Calculated properties

According to DFT-HSE06, manganese iridium germanide (MnIr2Ge) in No. 225 has a theoretical band gap Eg of 0.00 eV.

At the DFT-r2SCAN level, tantalum iron silicide (Ta2FeSi2) in No. 127 (at 2 GPa) shows a theoretical band gap Eg of 0.00 eV.